Calculated properties

Crystal	Space group	System	Theory	Remark	Formation energy E_f [eV]
trigonal AuAg	P-3m1, No. 164	neutral interstitial Ar atom, 36-atom supercell, Au-rich conditions	N12	doubtful: it includes the strain energy of another functional's geometry	7.12
tetragonal Hf3ZrRh2	P4/mmm, No. 123	neutral vacancy on the Rh sublattice, 24-atom supercell, referenced to the pure elements	vdW-DF3-opt1	doubtful: it includes the strain energy of another functional's geometry	2.79
Pt2AgS3	P-3m1	neutral Pt-on-Ag antisite, 36-atom cell, from the pure elements	PBEsol	-	0.94
monoclinic Pt11In5	P2/m, No. 10	neutral vacancy on the Pt sublattice (site 6 of 7), 32-atom supercell, Pt-rich conditions	r2SCAN	-	1.00
orthorhombic InGa3Al2P6	C222, No. 21	neutral antisite Ga on the Al sublattice, 24-atom supercell, referenced to the pure elements	HSE06	doubtful: it includes the strain energy of another functional's geometry	0.45
CaSc2Zr3N6	P-1	neutral H interstitial, 36-atom cell, from the pure elements	vdW-DF3-opt2	doubtful: it includes the strain energy of another functional's geometry	1.07
tetragonal RuGa	P4/mmm, No. 123	neutral vacancy on the Ga sublattice, Ga-rich chemical potentials, 32 atoms per supercell, biaxial ε_∥ = -1.5% in (001)	PET-MAD-S 1.6 (machine-learned potential)	-	3.38
Pd6AuSn12	R-3	neutral Au-on-Sn antisite (4-fold site), 38-atom cell, from the pure elements	r2SCAN+rVV10	doubtful: it includes the strain energy of another functional's geometry	0.46
monoclinic RbTlIn2I4	P2/m, No. 10	neutral vacancy on the I sublattice (next to 3 In, 1 Rb and 2 Tl), 32-atom supercell, referenced to the pure elements	r2SCAN	-	2.94
tetragonal Sc2Zr2Ag	I4/mmm, No. 139	neutral antisite Sc on the Zr sublattice, 25-atom supercell, referenced to the pure elements	PBEsol	-	0.07
trigonal CsAgSnCl6	P312, No. 149	neutral interstitial Cu atom, 27-atom supercell, referenced to the pure elements	HSE06	-	0.61
hexagonal Mg3Ru3Ga2B	P-62m, No. 189	neutral antisite Mg on the Ru sublattice, 27-atom supercell, referenced to the pure elements	MACE-MPA-0 (machine-learned potential)	-	0.57
orthorhombic WMo3Cu2Al10	Cmmm, No. 65	neutral vacancy on the Al sublattice (next to 6 Al, 2 Cu, 3 Mo and 1 W), 32-atom supercell, referenced to the pure elements	r2SCAN+SOC	doubtful: it includes the strain energy of another functional's geometry	3.28
Sc5Ti3N8	R-3m	neutral N vacancy (next to 4 Sc and 2 Ti), 32-atom cell, from the pure elements	r2SCAN+D3(BJ)	-	4.36
monoclinic CsCuCdSe2	C2/m, No. 12	neutral vacancy on the Cs sublattice, 30-atom supercell, referenced to the pure elements	LDA	doubtful: it includes the strain energy of another functional's geometry	3.10
monoclinic SnSi4	Cm, No. 8	neutral antisite Si on the Sn sublattice, 30-atom supercell, Sn-rich conditions	PET-MAD-S 1.6 (machine-learned potential)	-	-0.44
HfTiSi2O8	Immm	neutral Si-on-Ti antisite, 48-atom cell, from the pure elements	HSE06	doubtful: it includes the strain energy of another functional's geometry	2.13
orthorhombic WTiMo2S8	Pmm2, No. 25	neutral vacancy on the Mo sublattice (site 1 of 2), 24-atom supercell, referenced to the pure elements	vdW-DF-cx	doubtful: it includes the strain energy of another functional's geometry	6.65
orthorhombic Ga5AlP6	Pmm2, No. 25	neutral vacancy on the P sublattice (site 3 of 4), 24-atom supercell, referenced to the pure elements	r2SCAN+D3(BJ)-ATM	-	3.92
monoclinic Ti3CuAl2	P2/m, No. 10	neutral vacancy on the Al sublattice (site 1 of 3), 24-atom supercell, referenced to the pure elements	PBEsol	-	2.88
orthorhombic Au4AgCu2	Pbam, No. 55	neutral antisite Ag on the Cu sublattice, 28-atom supercell, referenced to the pure elements	PBEsol	-	0.26
tetragonal MgPt6Sn	P4/mmm, No. 123	neutral vacancy on the Pt sublattice (next to 2 Mg, 8 Pt and 2 Sn), 32-atom supercell, referenced to the pure elements	MACE-MPA-0 (machine-learned potential)	-	1.25
Cd4Hg3S6Se	R3m	neutral Se-on-S antisite (site 1 of 6), 42-atom cell, from the pure elements	LDA	doubtful: it includes the strain energy of another functional's geometry	0.19
monoclinic WTlOBr4	C2/m, No. 12	neutral vacancy on the Br sublattice (site 2 of 2), 28-atom supercell, referenced to the pure elements	r2SCAN+rVV10	-	2.60